Computed values

When a (1 1 1) slab of Mg8TiHg7 (I4/mmm) is calculated with DFT-r2SCAN (remark: on (111), with the saddle 0.16 eV below the gas), the barrier to splitting gaseous H2 in r2SCAN is 0 eV.

We ran DFT-r2SCAN on the (001) surface of LiMgNiZn3 (C2) (remark: on (001), nearest to Ni) and found that its barrier to splitting gaseous H2 in r2SCAN is 0.35 eV.

When the (20-1) surface of Ta2O5 (C2/m) is calculated with DFT-r2SCAN (remark: on (20−1), next to O and Ta), the barrier to splitting gaseous H2 in r2SCAN is 0.83 eV, the energy of H2's fragments side by side in r2SCAN is -0.17 eV and the transition-state energy for splitting H2 in r2SCAN is 0.83 eV.

We ran DFT-r2SCAN on the (0001) surface of Zr5Hg4C2N2 (P-3m1) (remark: on (0001), next to Hg) and found that its barrier to splitting gaseous H2 in r2SCAN is 1.59 eV, its transition-state energy for splitting H2 in r2SCAN is 1.59 eV and its energy of H2's fragments side by side in r2SCAN is 1.16 eV.

We ran DFT-r2SCAN on a (0 0 1) slab of Zr3Ge2AsSeS2 (P-4m2) (remark: on (001), next to Se and Zr) and found that its barrier to splitting gaseous H2 in r2SCAN is 2.01 eV, its transition-state energy for splitting H2 in r2SCAN is 2.01 eV and its energy of H2's fragments side by side in r2SCAN is 1.74 eV.

We ran DFT-r2SCAN on a (0001) slab of Th2BeGa2Si3 (P6_3/mmc) (remark: on (0001), next to Ga and Si) and found that its barrier to splitting gaseous H2 in r2SCAN is 1.43 eV, its transition-state energy for splitting H2 in r2SCAN is 1.43 eV and its energy of H2's fragments side by side in r2SCAN is 0.45 eV.

We ran DFT-r2SCAN on a (0 1 0) slab of Zr2Si3Se (Cmcm) (remark: on (010), next to Se and Zr) and found that its barrier to splitting gaseous H2 in r2SCAN is 1.99 eV, its transition-state energy for splitting H2 in r2SCAN is 1.99 eV and its energy of H2's fragments side by side in r2SCAN is 1.72 eV.

We ran the study of a molecule's splitting in DFT (r²SCAN, on a path from the gas that only a learned potential relaxed) on a (2-1-14) slab of Ba21OSe6S8F12 (P-31m) (remark: on (2−1−14)) and found that its barrier to splitting gaseous H2 in r2SCAN is 0 eV.

When a (1 1 0) slab of ScRhTe (F-43m) is calculated with the study of a molecule's splitting in DFT (r²SCAN, on a path from the gas that only a learned potential relaxed) (remark: on (110)), the barrier to splitting gaseous H2 in r2SCAN is 0 eV.

When a (1 1 1) slab of Pd6AsS (P2_1/m) is calculated with DFT-r2SCAN (remark: on (111), next to Pd), the barrier to splitting gaseous H2 in r2SCAN is 0.18 eV, the transition-state energy for splitting H2 in r2SCAN is 0.18 eV and the energy of H2's fragments side by side in r2SCAN is -0.29 eV.

We ran DFT-r2SCAN on a (0 0 1) slab of Ta2Si3As (Pmma) (remark: on (001), next to Si and Ta) and found that its barrier to splitting gaseous H2 in r2SCAN is 0.68 eV and its transition-state energy for splitting H2 in r2SCAN is 0.68 eV.

When a (0001) slab of Ni4Cu7Ga (P6_3) is calculated with DFT-r2SCAN (remark: on the NiCuGa side of (0001), with the saddle 0.18 eV below the gas), the barrier to splitting gaseous H2 in r2SCAN is 0 eV.

When a (0 1 1) slab of PdPtSi2 (P2_1/m) is calculated with DFT-r2SCAN (remark: on (011), nearest to Si), the barrier to splitting gaseous H2 in r2SCAN is 0.32 eV and the transition-state energy for splitting H2 in r2SCAN is 0.32 eV.

When a (21-30) slab of WZ GaAs is calculated with DFT-r2SCAN (remark: on (21−30), next to As and Ga), the barrier to splitting gaseous H2 in r2SCAN is 0.82 eV, the transition-state energy for splitting H2 in r2SCAN is 0.82 eV and the energy of H2's fragments side by side in r2SCAN is -0.22 eV.

When the (11-1) surface of V5S8 (C2/m) is calculated with DFT-r2SCAN (remark: on (11−1), next to S and V), the barrier to splitting gaseous H2 in r2SCAN is 0.92 eV, the energy of H2's fragments side by side in r2SCAN is 0.73 eV and the transition-state energy for splitting H2 in r2SCAN is 0.92 eV.

When the (001) surface of Hf3NbGaGe7 (Imm2) is calculated with DFT-r2SCAN (remark: on the first side of (001), next to Nb), the barrier to splitting gaseous H2 in r2SCAN is 0.58 eV, the barrier to splitting adsorbed H2 in r2SCAN is 0.64 eV and the transition-state energy for splitting H2 in r2SCAN is 0.58 eV.

We ran DFT-r2SCAN on the (110) surface of Ga4BiAs3 (P-43m) (remark: on the GaAs side of (110), next to As and Ga) and found that its barrier to splitting gaseous H2 in r2SCAN is 0.77 eV, its energy of H2's fragments side by side in r2SCAN is -0.22 eV and its transition-state energy for splitting H2 in r2SCAN is 0.77 eV.

When a (1 0 0) slab of Ba3Fe3N5 (P-1) is calculated with DFT-r2SCAN (remark: on (100), next to Ba and Fe), the barrier to splitting gaseous H2 in r2SCAN is 0.83 eV.

We ran the study of a molecule's splitting in DFT (r²SCAN, on a path from the gas that only a learned potential relaxed) on a (1 0 0) slab of BiIrSe (P2_13) (remark: on (100)) and found that its barrier to splitting gaseous H2 in r2SCAN is 0 eV.

When the (10-11) surface of Co4Sb9As3 (R-3) is calculated with DFT-r2SCAN (remark: on (10−11), next to As and Co), the barrier to splitting gaseous H2 in r2SCAN is 0.44 eV, the barrier to splitting adsorbed H2 in r2SCAN is 0.90 eV, the transition-state energy for splitting H2 in r2SCAN is 0.44 eV and the energy of H2's fragments side by side in r2SCAN is -0.18 eV.

When a (0 1 0) slab of VMn5Sn10Sb2 (F222) is calculated with DFT-r2SCAN (remark: on the Sn side of (010), next to Mn), the barrier to splitting gaseous H2 in r2SCAN is 0.41 eV, the transition-state energy for splitting H2 in r2SCAN is 0.41 eV and the energy of H2's fragments side by side in r2SCAN is -0.06 eV.

We ran DFT-r2SCAN on a (0 0 1) slab of TaGeSb (P4/nmm) (remark: on (001), next to Sb and Ta) and found that its barrier to splitting gaseous H2 in r2SCAN is 0.85 eV, its transition-state energy for splitting H2 in r2SCAN is 0.85 eV and its energy of H2's fragments side by side in r2SCAN is 0.54 eV.

We ran DFT-r2SCAN on the (01-12) surface of Ga2V4O9 (P-3c1) (remark: on (01−12), next to O and V) and found that its barrier to splitting gaseous H2 in r2SCAN is 0.14 eV, its barrier to splitting adsorbed H2 in r2SCAN is 0.46 eV, its transition-state energy for splitting H2 in r2SCAN is 0.14 eV and its energy of H2's fragments side by side in r2SCAN is -0.27 eV.

When a (0 0 1) slab of NaTi2W4Bi2 (I4/mmm) is calculated with DFT-r2SCAN (remark: on (001), next to Bi and Na), the barrier to splitting gaseous H2 in r2SCAN is 1.39 eV and the transition-state energy for splitting H2 in r2SCAN is 1.39 eV.